Q: What does LDA give for the (1 0 1) surface of hafnium silicide Hf2Si [I4/mcm] (14.0-Å-thick slab)?
A: The vacuum work function is 3.73 eV.

Q: What does r²SCAN give for Na substituting for Ag (3-fold site) in Ag5Pb2O6 [P-31m] (1 in 10)?
A: The DOS within ~0.4 eV of EF is 0.098 states/eV per atom.

Q: What does PBE give for Zn substituting for In in YSc2InN4 [I-4m2] (1 in 4)?
A: The energy of substitution is 0.91 eV.

Task: estimate the WC result for ε-Ag3Sn [Pmmn].
Answer: DOS within ~0.2 eV of EF 0.262 states/eV per atom

Task: estimate the PBEsol result for the zinc cadmium indium oxide ZnCdIn4O8 [F-43m].
Answer: V/N 13.5 A^3/atom

Task: estimate the PBE+D3(BJ) result for a freestanding sheet of HfSeTe [P3m1] (3L).
Answer: average nearest-neighbour interatomic distance 2.737 Å, vertical distance between the top and bottom atoms 16.15 Å and average interlayer spacing 6.385 Å

Q: What does PET-OMat-S (machine-learned potential) give for Hf4Zr2TiIrSi8 [Pm]?
A: The enthalpy of formation is -0.73 eV atom⁻¹.

Task: estimate the PBEsol result for the lutetium cobalt ruthenium boride Lu2CoRu5B4 [Cmmm].
Answer: enthalpy of formation -0.47 eV atom⁻¹

Q: What does WC give for CoCuAl3 [P3m1]?
A: The calculated bandgap is 0.00 eV.

Task: estimate the LDA result for a (11-20)-oriented B2NP surface [R3m] (7.2-Å-thick slab).
Answer: specific surface energy 0.90 J/m^2

Q: What does PBE give for a (0 1 0)-oriented Zn2SO surface [Cm] (5.2-Å-thick slab)?
A: The ionization potential is 6.17 eV.

Task: estimate the LDA result for a (1 1 0)-oriented intermetallic FePtNi2 surface [Pmmm] (6.3-Å-thick slab).
Answer: net spin moment 1.16 μ_B/atom

Q: What does PBE give for a (10-10)-oriented intermetallic Na2LiSn surface [P63/mmc] (13.0-Å-thick slab)?
A: The average nearest-neighbour interatomic distance is 2.942 Å, the film thickness measured between the outermost atomic centers is 11.00 Å and the smallest interatomic separation is 2.685 Å.

Q: What does revPBE give for aluminum-site mercury (HgAl) (site 2 of 2) in D022 TiAl3 [I4/mmm] (1 in every 27 substituted)?
A: The DOS within ~0.4 eV of EF is 0.477 states/eV per atom.

Task: estimate the SevenNet-l3i5 (machine-learned potential) result for a neutral bismuth vacancy defect (VBi) in intermetallic BaMg2Bi2 [P-3m1] ((0001) biaxial strain ε = +1.5%, 30-atom cell, relative to the pure elements).
Answer: E_form 1.74 eV

Task: estimate the PBEsol result for the (0 0 1) surface of lithium niobium oxide LiNbO3 [C2/c] (4.9-Å-thick slab).
Answer: specific surface energy 1.64 J/m^2